Q: What does r2SCAN give for monoclinic InGa7PAs7 (Cm) ((001) plane strained biaxially by +3%) (remark: doubtful: the gap is so narrow that the bands may be crossed or inverted)?
A: The calculated band gap Eg is 0.08 eV.

Task: estimate the PBE+D3(BJ) result for monoclinic HfCl4 (P2/c) (-3% axial strain in the [001] direction) (remark: doubtful).
Answer: hole effective mass (harmonic mean over directions) 2.411 mₑ

Q: What does LDA give for hexagonal TaP (P-6m2) ((0001) plane strained biaxially by +1.2%)?
A: The softest optical mode frequency at q = 0 (negative if unstable) is 344.1 1/cm.

Q: What does r2SCAN give for tetragonal SrTiO3 (P4mm) (remark: doubtful: it includes the strain energy of another functional's geometry)?
A: The energy relative to the Amm2 phase is 0.01 meV per atom.